DFT results

reaction Ti(CH3CH(CH3)O)3(NH)* → Ti(CH3CH(CH3)O)3* + NH* on N/Ti-terminated TiN(100)
functional: harmonic transition-state theory on r2SCAN+rVV10//rev-vdW-DF2
remark: the same calculation in rev-vdW-DF2 missed its lab check on barriers
log10(kf/s⁻¹) at 200 °C: -12.4
log10(kf/s⁻¹) at 300 °C: -7.9
log10(kf/s⁻¹) at 400 °C: -4.7
log10 kb (s⁻¹ per site, unit coverages) at 300 °C: 8.5

single chlorine atom substituted into the iridium lattice 1.8 Å beneath the (100) face
functional: BEEF-vdW on rescaled rev-vdW-DF2 geometries
remark: the same calculation in rev-vdW-DF2 missed its lab check on pure metals; the real surface reconstructs, unlike this one; metastable, as the impurity lies over 1 eV lower away from the site
E_sub (Cl from HCl(g) − ½H₂(g), Ir to Ir(s)): 5.26 eV
segregation energy relative to the equivalent site 3.8 Å below the surface (negative if this site is favored): 0.18 eV

gas-phase ion-pair formation e⁻ + C6H6 → Ph⁺ + H⁻ + e⁻, parent molecule: benzene
functional: PBE0-D3(BJ)//ωB97X-D3(BJ)
remark: not checked against measurements
0 K thermochemical limit for the reaction: 12.32 eV

H interstitial in 2:1:1 (In:Ga:Zn) amorphous In-Ga-Zn oxide, average over sites
functional: DD-PBE0 + transition-state theory with r2SCAN prefactors
remark: a learned potential made the glass; not checked against measurements; only 8 of 32 sites gave a value; in r2SCAN it would probably ionise first at some sites; a larger cell would probably lower r2SCAN's barrier at most sites
common logarithm of the jump frequency in s⁻¹, lowest-barrier step from H on a metal to a hydroxyl group, charge -1, 100 °C: -1.5
common logarithm of the jump frequency in s⁻¹, lowest-barrier step from H on a metal to a hydroxyl group, charge -1, 250 °C: 2.7
common logarithm of the jump frequency in s⁻¹, lowest-barrier step from H on a metal to a hydroxyl group, charge -1, 400 °C: 5.0

C (Fd-3m), Se on C's site, charge +2, no free-carrier scattering, 1e20 defects/cm³
functional: HSE06 (partly with r2SCAN force constants) + T-matrix and Boltzmann transport
remark: the same calculation in r2SCAN missed its lab check on dopants that give free carriers; from a small supercell, whose images affect the defect strongly
κ_lat at room temperature with the defects modeled as pure mass disorder: 641 W m⁻¹ K⁻¹
κ_lat at room temperature with the defect modeled as a pure force-constant perturbation: 1450 W m⁻¹ K⁻¹

transition state of the gas-phase ligand exchange WH2Cp2 + Al(CH3)2Cl → WHCp2Cl + AlH(CH3)2, singlet reaction channel
functional: ωB97X-D3(BJ)
modulus of the imaginary frequency ω‡: 394 1/cm
W–Al distance for the extra bond between the two reactants: 3.56 Å
Mayer bond order for the additional inter-reactant W-Al bond: 0.18
Hirshfeld charge of the first reactant fragment: 0.38 e

amorphous InGaZnO4 of low density (4.75 g/cm³), O atom (bonded to 1 In, 1 Ga and 1 Zn; 3.97 Å from the defect) at an O vacancy holding one H (charge +1; as H on metal; the missing O was bonded to 1 In, 1 Ga and 1 Zn; nearest metals In at 2.0 Å, Zn at 2.0 Å, Ga at 3.4 Å, In at 3.6 Å and Zn at 4.1 Å)
functional: r2SCAN
remark: not checked against measurements; a learned potential made the glass; without the cell's charged background, about 0.2 eV higher per unit of positive charge; with the core hole its sign may differ
initial-state O 1s core-level binding energy shift relative to the O average in the defect-free film: -0.32 eV
defect-induced initial-state shift in the O 1s binding energy of the same atom: 0.21 eV

NH₃-assisted Si(NH₂)₂(OH)-NHSiH₃ + H2O reaction (aqueous Si–N cleavage, silicon nitride cluster model), associative pathway, 3 additional explicit waters, etchant concentration 1 mol/L
functional: B3LYP-D4/C-PCM
remark: this method missed its lab check; ωB97M-V's Si-N barriers are far below those from measured etch rates
G(top) − G(bottom) at 25 °C for the two points that set the ωB97M-V barrier: 65.4 kJ/mol

gas-phase dissociative electron attachment e⁻ + SeMe(NHMe) → Se(NHMe)⁻ + CH3
functional: r2SCAN-D4//ωB97X-D3(BJ)
remark: not checked against measurements
0 K thermochemical limit for the reaction: 0.76 eV

O atom loss from gaseous ReOCl₂ to form ReCl₂
functional: CCSD(T)//ωB97X-D3(BJ)
remark: not checked against measurements; some of this molecule's thresholds have a large triples correction
BDE(0 K): 6.46 eV

the fcc Cu(111) / Al4-terminated Pnma Al3Ni(011) junction, listed from the bottom up, matched at 20:2 surface cells, strained by up to 2.1%, each crystal's close-packed rows turned from the last one's by 7°
functional: RPBE
remark: the same calculation in r2SCAN missed its lab check; an idealized interface
work of adhesion between bottom Cu and top Al₃Ni: 2.00 J/m²

the Ta adatom on Si-terminated CuAl2-type Ta2Si(211), top atoms shifted to the lowest form found in the cut's own cell
functional: PBEsol + transition-state theory with r2SCAN vibrations
remark: the same calculation in r2SCAN missed its lab check on pure metals' adatoms; this form of the face wouldn't be stable in equilibrium
log10 of the [-111]-direction defect diffusion coefficient in cm²/s at 300 °C: -15.3
log10 of the surface-layer thickness–diffusivity product for mass transport (δD, cm^3 s^-1), 100 °C, along [-111], at exact stoichiometry: -40.0
log10 of the surface-layer thickness–diffusivity product for mass transport (δD, cm^3 s^-1), 300 °C, along [-111], at exact stoichiometry: -29.7
log10 of the surface-layer thickness–diffusivity product for mass transport (δD, cm^3 s^-1), 400 °C, along [-111], at exact stoichiometry: -26.8

(0001) face of beta-Si₃N₄ bearing 6.0 NH₂ and 6.0 NH species per square nanometre, C atom (bonded to O and 2 C, and to N of the surface) of intact adsorbed hexafluoroacetylacetone (enol), coverage = 0.67/nm2
functional: HSE06 ΔSCF on r2SCAN+rVV10 geometries
remark: its lab check passed, but had no case like this; at best metastable, as a reacted form is lower
C 1s binding energy (referenced to the vacuum level of the adsorbate-free surface, calibrated to one measured line): 292.19 eV

bare Si(100), with buckled dimers (p(2×2)), C atom (in C2H5; bonded to 3 H and C) of reacted AlEt3 (split into C4H10Al (on Si) and C2H5 (on Si)), coverage 0.85 per nm²
functional: HSE06 ΔSCF on r2SCAN+rVV10 geometries
remark: its lab check passed, but had no case like this; other products may be lower
C 1s binding energy (referenced to the vacuum level of the adsorbate-free surface, calibrated to one measured line): 289.58 eV

(101) surface of α-cristobalite SiO₂ with a single-silanol density of 4.9 nm⁻², Cl atom (in CH3Cl3Ta; bonded to Ta; accepting an H bond from O; one of 3 alike) of the adsorbed product of the step O-TaCl4* + AlMe3 → O-TaMeCl3* + AlMe2Cl (earlier: TaCl5 binds at O-H and loses Cl as HCl), coverage = 0.61/nm2
functional: r2SCAN+rVV10
remark: the product may have lower forms
Cl–Ta bond length: 2.36 Å
accepted H-bond length (H···acceptor, O donor): 2.29 Å
z − z(top heavy atom of the adsorbate-free surface): 1.2 Å

the gas-phase dissociation IrCp(C4H6) → Ir(C4H6) + Cp, ligand: butadiene
functional: r2SCAN-D4//ωB97X-D3(BJ)
remark: not checked against measurements
BDE(0 K): 5.22 eV

F⁻-induced Si–N scission of Si(OSiH₃)₂(OH)-NHSiH₃ (SiON cluster model) in water, associative pathway, 3 additional explicit waters, etchant concentration 1 mol/L
functional: PBE0-D3(BJ)/SMD//B3LYP-D4
remark: this method missed its lab check; the change with temperature is unreliable; ωB97M-V's Si-N barriers are far below those from measured etch rates
base-10 logarithm of the per-bond Eyring rate in s⁻¹ at 80 °C and an etchant concentration of 1 mol L⁻¹: 1.4

Hf₀.₅Zr₀.₅O₂:Ge (Pca2₁, Ge on 6.25% of cation sites), film orientation (111), biaxial strain -1%, one Hf₁₅Zr₁₅Ge₂O₆₄ SQS, switching path: uniform, via tetragonal
functional: LDA
remark: not checked against measurements; the tetragonal structure is distorted
ferroelectric switching barrier: 30.3 meV per formula unit
total energy change on polarization reversal with the dopant configuration frozen: 3.7 meV per formula unit
half of the polarisation reversal 2P_s along the c-axis: 51.1 μC/cm²

the gas-phase reaction Hf(NEtMe)(OMe)3 → Hf(NHMe)(OMe)3 + C2H4
functional: PBE0-D3(BJ)
remark: not checked against measurements
enthalpy change of the reaction at 298 K: 97.1 kJ/mol
reaction entropy change at 298 K, 1 bar: 166 J/(mol K)

Sc in place of Al paired with O in place of N at the 180° domain wall on (10-10) in wurtzite AlN, the zigzag inversion boundary IDB*, charge +1, defect at (0.333, 0.667, 0) and (-0.333, 0.333, 0) of the non-polar parent's cell, one defect per 185 Å² of wall
functional: HSE06 on r2SCAN+rVV10 geometries
remark: not checked against measurements; uncorrected for its images' field, which can attract the wall
defect–wall interaction energy, with attraction counted as positive: 0.229 eV
abs(ΔE) between the two domains: 0.000 eV

gas-phase dissociation SnMe3(GeH3) → SnMe2(GeH3) + CH3
functional: PBE0-D3(BJ)//ωB97X-D3(BJ)
remark: not checked against measurements
BDE(0 K): 2.81 eV

C2H4 adsorbed on fluorinated monoclinic HfO2(001), with 7.6 bridging F per nm², coverage 0.95 per nm², intact
functional: r2SCAN+rVV10
remark: one of several forms of this termination; the surface is metastable, as it has a lower form
surface distortion energy: 0.13 eV
adsorbate contribution to the deformation energy: 0.01 eV
adsorbate-surface interaction energy relative to the deformed fragments: -0.80 eV
nonlocal dispersion component of E_ads: -0.22 eV
adsorption-induced change in zero-point energy: 0.07 eV
highest harmonic wavenumber of the adsorbate: 3235 1/cm

a-InGaO (In:Ga = 3:1), O atom (neighbours In at 2.11 Å (which has 5 O), In at 2.12 Å (6 O), In at 2.21 Å (6 O), In at 2.45 Å (6 O)), no defects, quench #2, broadening = 1 eV, energy calibrated to expt. ZnO peak
functional: LAK with a full core hole on r2SCAN geometries
remark: not checked against measurements; a learned potential made the glass
cross section at the 1st of 2 maxima in the O K-edge NEXAFS spectrum: 1.23 Mb
oxygen K-edge photoabsorption cross section at peak 2 of 2: 0.97 Mb

+2 charge state of the peroxide created when holes self-trap in amorphous 3:1:1 In-Ga-Zn oxide, localized within a few Å of an O site at the valence band maximum, originally coordinated by one Zn (1.96 Å) and two In (1.99, 2.23 Å)
functional: DD-PBE0
remark: a learned potential made the glass; not checked against measurements, and a related check on crystals missed; one site in one model
charge-state transition level (+2/0) under the CBM: 1.66 eV
charge-state transition level (+2/0) referenced to the VBM: 1.34 eV

amorphous In-Ga-Zn oxide (In:Ga:Zn = 1:1:4), Ga atom (bonded to 4 O at 1.80 to 1.85 Å), defect-free, quenched sample 1
functional: r2SCAN
remark: such values missed their lab check; a learned potential made the glass
⁷¹Ga quadrupole coupling C_Q (eQV_zz/h): -14.6 MHz
EFG asymmetry parameter η: 0.66

Zn substituting for one Si atom at a depth of 0.3 Å in Ni/Si-terminated NiSi(111), crystal axes b, a, c in order of increasing length
functional: BEEF-vdW on rescaled rev-vdW-DF2 geometries
remark: the same calculation in rev-vdW-DF2 missed its lab check on pure metals
substitution energy of Zn for Si relative to bulk Zn and bulk Si: 0.16 eV
segregation energy relative to the equivalent site 4.9 Å below the surface (negative if this site is favored): -0.43 eV

tantalum mononitride (TaN) (Fm-3m, No. 225), Al randomly substituted for Ta, Ta-site fraction 12%, overall site fraction 5.8/100
functional: LDA on PBEsol geometries
remark: the perfect host distorts too
density of states at the Fermi level: 0.29 states/(eV atom)

bond-breaking attack by aqueous HF, with HCl present, on the Si–O bond of the low-k SiOCH model cluster Si(OSiH₃)₂(CH₃)–OSiH₃, 3 extra explicit H2O, [preassociated etchant] = 1 M, associative mechanism
functional: ωB97M-V/C-PCM//B3LYP-D4
remark: this method missed its lab check
Gibbs free energy barrier at 25 °C (largest rise from the reactants or any preceding minimum): 84.2 kJ/mol
log₁₀(k_TST/s⁻¹) per bond (25 °C, [preassociated etchant] = 1 M): -2.0

H interstitial in 2:1:2 (In:Ga:Zn) amorphous In-Ga-Zn oxide
functional: HISS
remark: a learned potential made the glass; not checked against measurements; some of its traps are shallow in r2SCAN, and may ionise in a larger cell
site-to-site standard deviation of the +1/-1 thermodynamic transition level: 0.28 eV
standard deviation over sites of the transition level ε(+1/-1), including any exothermic hop at each charge: 0.26 eV

B2 ruthenium aluminide (Pm-3m, No. 221), substitutional Mn on the Ru site
functional: r2SCAN
remark: not checked against measurements
relaxation volume ΔV_rel: 1.5 Å³
m_loc (solute): 3.4 μB
ΔM_tot (defective minus pristine cell): 1.4 μB
biaxial strain coefficient of the formation energy, (001) plane, tensile strain positive: -22 meV/%
strain derivative of the defect formation energy under uniaxial tension along [100]: -7 meV/%

gas-phase dissociative ionization e⁻ + RhCp(CO)(PF3) → RhCp(PF3)⁺ + CO + 2 e⁻
functional: PBE0-D3(BJ)//ωB97X-D3(BJ)
remark: not checked against measurements
0 K thermochemical limit for the reaction: 9.27 eV

rhodium aluminide (RhAl) (Pm-3m, No. 221), unsupported nanowire of diameter 1.55 nm with its axis along [111], made, 74 atoms/cell, cell formula Al₃₇Rh₃₇, 300 K, I ∥ wire axis
functional: RPBE on rescaled r2SCAN geometries
remark: not checked against measurements; a slightly lower magnetic state may exist; the k-mesh may miscount a channel
ballistic conductance for a Fermi level shift of -0.2 eV: 9.15 G₀
ballistic conductance for a Fermi level shift of -0.1 eV: 9.64 G₀
ballistic conductance for a Fermi level shift of +0.1 eV: 5.76 G₀
ballistic conductance for a Fermi level shift of +0.2 eV: 5.70 G₀